Computed values

When the reaction BHF* → BF* + H* on Ir(100) is calculated with optB88-vdW//rev-vdW-DF2 (remark: the same calculation in rev-vdW-DF2 missed its lab check; the saddle is mainly another motion than the bond's breaking), the activation barrier from the adsorbed reactant is 0.01 eV.
We ran harmonic transition-state theory on RPBE//rev-vdW-DF2 on Ru(acac)2(CO)<sub>2</sub>* → Ru(acac)(CO)<sub>2</sub>* + acac* on Ru(0001)/Si (12.6 Si per nm²) (1.59 nm² cell, acac: acetylacetonate) (remark: the layer has a lower arrangement that the search missed; the search may have missed a lower arrangement of the layer; the path may rise further; only an estimate, as no saddle converged; may be too fast, as any rise to the separated fragments isn't counted) and found that its log10 of the reaction probability per collision from the gas (300 °C) is -28.4.
We ran r2SCAN+rVV10 on r2SCAN geometries on one impact of a neutral 50 eV Ar atom on Cl-terminated Si<sub>0.5</sub>Ge<sub>0.5</sub>(100)-(2×1) (one Cl per dimer atom) (perpendicular impact 0.1 Å from the topmost atom (Cl), trajectory 0.10 Å from Cl at +2.0 Å relative to the top and 0.75 Å from Ge at the top, substrate T = 0 K, at the time of greatest force on the projectile) (remark: not checked against measurements; one trajectory, not a mean) and found that its potential energy (relative to the slab at rest and the projectile far away) is 26.45 eV.
When the reaction AlCl3* → AlCl2* + Cl* on Al-terminated γ-TiAl(110) precovered with 8.8 Cl per nm² (cell cross-section 1.37 nm^2) is calculated with RPBE//rev-vdW-DF2 (remark: the layer has a lower arrangement that the search missed; the surface itself rearranges; the layer rearranges into a higher form than its reference, and a lower one may exist; the search may have missed a lower arrangement of the layer; may include a further rebuilding of the surface; the layer is metastable; only an estimate, as no saddle converged), the energy of the transition state relative to the gas-phase reactant is 2.46 eV and the energy of the transition state less that on the clean surface, both relative to the gas is 3.44 eV.
When Ag on V's site in V2N (P-31m) (rich limits set by the pure elements or spontaneous vacancies, ignoring other compounds) is calculated with optB86b-vdW on r2SCAN geometries (remark: not checked against measurements), the solution energy (V-rich, Ag from bulk Ag) is 4.24 eV and the solution energy (N-rich, Ag from bulk Ag) is 2.59 eV.
When the etch step *OH + *OH → *O + H2O(g) (H2O forming from OH and a neighbouring OH; once the site has reacted with 2 HF) on clean rutile-type SnO<sub>2</sub>(110) (supercell cross-section 1.29 nm²) is calculated with RPBE//r2SCAN+rVV10 (remark: not checked against measurements; other bonds change too; sensitive to the slab's thickness; the initial surface may have a lower form), the reaction energy (to the separated products, at the best site found) is 1.34 eV.
When a Si monomer on Ta(100) is calculated with RPBE (remark: the same calculation in r2SCAN+rVV10 missed its lab check on barriers), the hopping diffusion barrier in the easiest direction is 2.212 eV and the barrier for exchange with a surface atom is 2.344 eV.
We ran HSE06-D3(BJ)//r2SCAN+rVV10 on the etch step (*O)SiF3 + HCl(g) → *OH + SiClF3(g) (HCl breaking the last Si-O back bond; once the site has reacted with 2 HF; the site also has a dative bond to *NH2) on amorphous Si<sub>2</sub>N<sub>2</sub>O terminated with 1.7 NH<sub>2</sub>, 3.4 OH and 3.4 NH groups per nm² (at the Si initially bonded to F at 1.64, 1.64 and 1.67 Å, N at 1.75 Å and O at 1.77 Å, breaking its 1.77 Å bond, 1.18 nm² cell) (remark: r2SCAN+rVV10 missed its lab check on barriers; a higher saddle may lie on the way; a proton is already shared or passed in the adsorbed state; its edge-sharing tetrahedra may be unusually reactive; one patch of a glass that a learned potential made; one site of one small amorphous model; other bonds change too; the reference surface relaxed to a lower form; the surface is metastable, as it has a lower form) and found that its activation barrier (from the adsorbed state) is 2.99 eV.
We ran LDA on La/Cl co-substituted polar orthorhombic Hf<sub>0.5</sub>Zr<sub>0.5</sub>O<sub>2</sub>, La at 6.25% of the cation sublattice and Cl at 3.12% of the anion sublattice (0 GPa, one Hf<sub>15</sub>Zr<sub>15</sub>La<sub>2</sub>O<sub>62</sub>Cl<sub>2</sub> quasirandom supercell, lowest of the unconstrained ferroelectric switching paths found, 32 formula units) (remark: not checked against measurements) and found that its switching barrier is 38.6 meV per formula unit.
We ran HISS on F occupying the oxygen site in underdense a-InGaZnO<sub>4</sub> (ρ = 4.75 g cm⁻³) (original O-site coordination: 1 Ga + 2 In at 1.82, 2.07 and 2.17 Å, respectively) (remark: a learned potential made the glass; not checked against measurements; one site in one model) and found that its Fermi level, counted upwards from the conduction band minimum, at which the ion takes two electrons and parts into a neutral O vacancy and a distant ion (charge +1) is -0.08 eV.
When the reaction Al-O + H2 → Al-H + H-O of one molecule with one Al-O bond in non-crystalline Zr<sub>2</sub>Al<sub>2</sub>O<sub>7</sub> (at one typical 1.83 Å bond of the attacked AlO5 unit, leaving O shared by 2 Al and 1 Zr, its other bonds at 105° and 152° to this one) is calculated with rev-vdW-DF2 on r2SCAN+rVV10 geometries (remark: barely checked against measurements; a learned potential made the glass; other bonds change too; probably about 0.2 eV too low, to judge by coupled cluster on molecules; the search is unsure in glasses with a metal), the transition-state energy (relative to the free gas and the empty glass) is 2.07 eV and the activation barrier (from the molecule's lowest state beside the bond) is 1.43 eV.
We ran r2SCAN+rVV10 on a freestanding (110)-oriented rutile TiO<sub>2</sub> (P42/mnm) film 4 cation layers thick (2×1, N-substituted faces, 1 × (2 N in place of 3 O) on each side per 38 Å² cell) (remark: not checked against measurements) and found that its mean bond length of N bound to 3 cations (inside the film) is 1.91 Å and its mean Bader charge of N bound to 3 cations (inside the film) is -1.34 e.
We ran PBE0-D3(BJ) on r2SCAN+rVV10 geometries on one triplet O2 molecule in amorphous HfO2 (at one cell's lowest site, centred 2.2 Å from the nearest atom of the undisturbed glass, closest contact O to O 2.45 Å) (remark: not checked against measurements; a learned potential made the glass; the search can miss sites where the gas takes an electron or reacts) and found that its solution energy (from the free gas, negative if bound) is 1.26 eV.
We ran HSE06 on Ga on As's site near the interface of Al2O3 on cation-terminated In0.5Ga0.5As(001) (2.6 Å into the In0.5Ga0.5As from interface 1, the upper cation-terminated (001) face of In0.5Ga0.5As against Al2O3, at a site bonded to 2 Ga + 2 In) (remark: one site in one model; its depth differs with its charge) and found that its net spin moment (charge state +2) is 0.00 μB, its length of the Ga atom's shortest bond, to O (charge state +2) is 1.919 Å and its intrinsic atomic orbital (IAO) charge of the Ga atom (charge state +2) is 0.51 e.
When a surface O atom (bonded to H and Si, and to In of the adsorbate; donating an H bond to O; 0.1 Å below the adsorbate-free surface's top heavy atom) beside the adsorbed product of the step O-InCl2* + Sb(SiMe3)3 → O-InCl(Sb(SiMe3)2)* + SiMe3Cl (earlier: InCl3 monomer binds at O-H and loses Cl as HCl) on α-cristobalite SiO<sub>2</sub>(101) with 4.9 Q³ silanols/nm² (at a coverage of 0.61/nm²) is calculated with r2SCAN ΔSCF on r2SCAN+rVV10 geometries (remark: its lab check passed, but had no case like this; the product may have lower forms), the initial-state part of the O 1s shift (relative to the substrate's own line) is 1.29 eV.
When dissociation of adsorbed CH<sub>3</sub>N(CH<sub>2</sub>)CH<sub>2</sub> into adsorbed CH<sub>2</sub>NCH<sub>2</sub> and CH<sub>3</sub> on Al/Cu-terminated η2-CuAl(001) (axis setting b < c < a) is calculated with rev-vdW-DF2 (remark: a stray imaginary mode, so a lower structure may lie near), the N-C distance in the transition state (breaking bond) is 2.26 Å, the magnitude of the transition state's imaginary frequency (rigid slab) is 344 cm-1, the net Bader charge on the adsorbate in the transition state is -1.63 e and the zero-point correction to the forward barrier is -0.16 eV.
We ran PBE0-D3(BJ) on r2SCAN+rVV10 geometries on the reaction Si-O + NH3 → Si-NH2 + H-O of one molecule with one Si-O bond in non-crystalline Y<sub>2</sub>Si<sub>2</sub>O<sub>7</sub> (at one 1.61 Å bond chosen for a low-energy saddle point, where the Si under attack has 4 O neighbours and the leaving O has 1 Si and 2 Y, its other bonds lying at 88° and 141° to this one) (remark: barely checked against measurements; a learned potential made the glass; other bonds change too; probably about 0.2 eV too low, to judge by coupled cluster on molecules; the search is unsure in glasses with a metal; the highest of 2 saddles; includes the molecule's move from another atom, where it may react more easily; the attacked bond doesn't fully break) and found that its activation barrier (from the molecule's lowest state beside the bond) is 1.15 eV.
When a Ga atom (neighbours O at 1.83, 1.86 and 1.92 Å; H at 1.59 Å; nearest metal Zn at 3.02 Å; 1.59 Å from the defect) at an O vacancy holding one H (charge 0; as H on metal; the missing O was bonded to 2 Ga and 2 Zn; nearest metals Ga at 1.8 Å, Ga at 2.1 Å, Zn at 2.5 Å, Zn at 2.9 Å and Zn at 2.9 Å) in a-InGaZnO (In:Ga:Zn = 1:3:6) is calculated with HSE06 on r2SCAN geometries (remark: not checked against measurements; a learned potential made the glass; this method's Ga and In couplings were 30 to 70% too small in two measured radicals; the isotropic part lacks core polarization; this form is never the stable one in HSE06), the isotropic ⁶⁹Ga hyperfine coupling is 202 MHz, the principal ⁶⁹Ga hyperfine value (smallest in size) is 192 MHz, the principal ⁶⁹Ga hyperfine value (middle in size) is 192 MHz and the principal ⁶⁹Ga hyperfine value (largest in size) is 220 MHz.
When orthorhombic Nb<sub>7</sub>B<sub>4</sub>C<sub>4</sub> (Immm) (relaxed using the r2SCAN functional, a the shortest axis and c the longest) is calculated with r2SCAN + spin-orbit coupling + Boltzmann transport with a constant mean free path (remark: the same calculation in r2SCAN missed its lab check; so anisotropic that a polycrystal's value can lie far from the mean), the ordinary weak-field Hall coefficient at 295 K (negative if electron-like) (field along a) is -6.27 ×10⁻¹⁰ m³/C, the ordinary weak-field Hall coefficient at 295 K (negative if electron-like) (field along b) is -7.21 ×10⁻¹⁰ m³/C, the ordinary weak-field Hall coefficient at 295 K (negative if electron-like) (field along c) is -2.75 ×10⁻¹⁰ m³/C and the ordinary weak-field Hall coefficient at 295 K (negative if electron-like) (averaged over directions) is -5.41 ×10⁻¹⁰ m³/C.
When HF-mediated Si–N bond scission in the SiCN model cluster SiF<sub>3</sub>-N(CH<sub>3</sub>)<sub>2</sub> in water (plus 3 explicit H2O, etchant conc. 1 M, proceeding associatively) is calculated with ωB97M-V/SMD//B3LYP-D4 (remark: this method missed its lab check), the Gibbs energy of the reactant complex relative to the separated reactants (25 °C) is 31.1 kJ/mol, the Gibbs energy of the first transition state relative to the separated reactants (Si-F forms and H transfer, 25 °C) is 47.0 kJ/mol, the Gibbs energy of the first intermediate relative to the separated reactants (adduct, 25 °C) is 15.4 kJ/mol, the Gibbs energy of the second intermediate relative to the separated reactants (adduct, 25 °C) is -65.8 kJ/mol, the Gibbs energy of the third transition state relative to the separated reactants (Si-O forms, 25 °C) is -53.0 kJ/mol and the Gibbs energy of the third intermediate relative to the separated reactants (adduct, 25 °C) is -84.9 kJ/mol.
When the complex formed by Sc at the Si position and O in an interstitial position (Sc<sub>Si</sub>–O<sub>i</sub>) in 4H-carborundum (polytype 4H, total charge Q = -3, local symmetry Cs) is calculated with r2SCAN, the mean distance from O to 3 Si neighbours (for the defect's O) is 1.772 Å and the net spin moment is 0 μB.
We ran HSE06 on the complex formed by Al at the Ga position and Mg at the Ga position (Al<sub>Ga</sub>–Mg<sub>Ga</sub>) in GaN (gallium mononitride) (charge 0, spin 1/2, about C1 symmetry, nucleus: Mg with 4 N at 2.04 to 2.05 Å, part of the defect, 2.05 Å from the atom with the most spin) (remark: may not be the lowest state of this charge; not fully relaxed; the cell is far too small for this state; the isotropic part lacks core polarization) and found that its isotropic ²⁵Mg hyperfine coupling a is 2.02 MHz and its axial ²⁵Mg hyperfine coupling b (A∥ = a + 2b) is -0.17 MHz.
When an O atom (in HO3Ru; bonded to Ru) of reacted RuO4 (split into GeHO3Ru (with GeH from the slab, on Ge) and O (on Ge)) on Ge(100)-(2×1), with one H on each dimer atom (coverage 0.78 per nm²) is calculated with r2SCAN on r2SCAN+rVV10 geometries (remark: other products may be lower; less sure, as electrons probably drifted into a level that the hole pulls down), the Bader charge of O (with the core hole, counting its charge) is -0.51 e and the adsorbate's gain of Bader electrons with the core hole (which overstates the charge transfer) is 0.80.
We ran LC-ωPBE-D3(BJ)/SMD//B3LYP-D4 on In–O bond cleavage in In(OH)<sub>2</sub>(H<sub>2</sub>O)-OIn(OH)<sub>2</sub>(H<sub>2</sub>O) (a cluster model of In<sub>2</sub>O<sub>3</sub>) by H<sub>2</sub>O<sub>2</sub> in aqueous solution with the reagent's O–O bond left intact (3 additional explicit waters, etchant concentration 1 mol L⁻¹, via initial coordination of the entering ligand to the metal, not the lowest route located) (remark: this method missed its lab check; the metal has fewer neighbors than in many solids, so may react far more easily than its film; the metal may hold too few waters; ωB97M-V's barriers on metals are below measured ones; forms with a further bridge, which can be much lower, were left out) and found that its Gibbs energy barrier at 25 °C (largest rise from the reactants or any minimum reached first) is 39.9 kJ/mol.
We ran PBEsol (partly with r2SCAN force constants) + T-matrix and Boltzmann transport on C at the O position (C<sub>O</sub>) in alpha-aluminum(III) oxide (charge q = 0, 2S = 2, n<sub>def</sub> = 1×10²⁰ cm⁻³, direction-averaged) (remark: the same calculation in r2SCAN missed its lab check; leaves out scattering by the defect's spin or reorientation) and found that its lattice thermal conductivity at 300 K (with only the defect's mass change) is 36.3 W/(m K) and its lattice thermal conductivity at 300 K (with only the defect's force-constant change) is 33.9 W/(m K).
We ran transition-state theory on RPBE//r2SCAN+rVV10 on the reaction O-H* + O-ZnCl* → (O)2Zn* + HCl (later ligand exchange; following O-H* + ZnCl2 → O-ZnCl* + HCl; the grafted Zn is bonded to one O and one OH of the surface) on hydroxylated wurtzite-phase ZnO(0001) surface, with 5.6 bridging OH per nm² (slab area 1.08 nm² per cell) (remark: r2SCAN+rVV10 missed its lab check on barriers; the polar slab has an unscreened field; the saddle may be that of another motion) and found that its log10 of the rate constant of crossing the barrier in s⁻¹ (100 °C) is -15.3, its log10 of the rate constant of crossing the barrier in s⁻¹ (200 °C) is -9.1, its log10 of the rate constant of crossing the barrier in s⁻¹ (300 °C) is -5.1 and its log10 of the rate constant of crossing the barrier in s⁻¹ (400 °C) is -2.2.
When Ni3Si (Pm-3m) (L12 structure, in tension along [100], other stresses relaxed) is calculated with r2SCAN (remark: run without spin, though a magnetic state lies lower at the highest stress; past the first instability in r2SCAN), the true tensile stress (at 5% tensile strain) is 12.2 GPa, the true tensile stress (at 7.5% tensile strain) is 18.0 GPa, the true tensile stress (at 10% tensile strain) is 23.9 GPa, the true tensile stress (at 12.5% tensile strain) is 28.9 GPa, the true tensile stress (at 15% tensile strain) is 33.0 GPa and the true tensile stress (at 17.5% tensile strain) is 36.8 GPa.
When the band of the antisymmetric N-C stretch of CH3 bonded to N (mixed with the rock of CH3 bonded to N; one mode per cell) at the reacting site after the step Si-H* + Mo(NtBu)2(NMe2)2 → Si-Mo(NtBu)2(NMe2)* + HNMe2 on Si(100)-(2×1)-H phase with all dimers doubly occupied as H–Si–Si–H (supercell cross-section 1.2 nm²) is calculated with rev-vdW-DF2 (remark: not checked against measurements; the product may have lower forms), the infrared intensity (per cell, field normal to the surface) is 0.0 km/mol.
We ran LAK on r2SCAN geometries on an O atom (bonded to 3 Ga; 2.53 Å from the defect) at interstitial H (charge -1; as H on metal; nearest metals Ga at 1.6 Å, Ga at 1.6 Å, Ga at 2.9 Å, Ga at 3.0 Å and Ga at 3.3 Å) in amorphous Ga-Zn-O with Ga:Zn = 5:1 (remark: such values missed their lab check; a learned potential made the glass; usually not the lowest form at this charge) and found that its quadrupole coupling C_Q of ¹⁷O is 4.92 MHz.
When the aqueous cleavage of the Si-N bond of Si(CH3)(NH2)2-NHSiH3 (a cluster model of SiCN) by two HF (3 further explicit waters, etchant at 1 mol/L, its parts already together, associative path) is calculated with B3LYP-D4/C-PCM (remark: this method missed its lab check; probably overstates the barrier, as another protonated group would leave first; ωB97M-V's Si-N barriers are far below those from measured etch rates), the Gibbs energy rise at 25 °C (between the two points that set ωB97M-V's barrier) is 36.8 kJ/mol.
When a Cl atom (bonded to 2 In of the surface) of reacted SiMe3Cl (split into C3H9FSi (with F from the slab, with no bond to the surface) and Cl (on In)) on fluorinated (111) face of bixbyite-structured In<sub>2</sub>O<sub>3</sub> carrying 3.4 bridging fluorine atoms per square nanometer (at a coverage of 0.56/nm²) is calculated with r2SCAN ΔSCF on r2SCAN+rVV10 geometries (remark: its lab check passed, but had no case like this; other products may be lower), the core-level Cl 2p3/2 binding energy (from the vacuum level of the adsorbate-free surface, calibrated to one measured line) is 204.08 eV.
When the gas-phase protolysis Ir(acac)3 + CH3OH → Ir(CH3O)(acac)2 + Hacac (Hacac: acetylacetone (enol), acac: acetylacetonate) is calculated with ωB97M-V//ωB97X-D3(BJ), the Eckart tunneling factor at the highest transition state (100 °C) is 1, the Eckart tunneling factor at the highest transition state (200 °C) is 1, the Eckart tunneling factor at the highest transition state (300 °C) is 1 and the Eckart tunneling factor at the highest transition state (400 °C) is 1.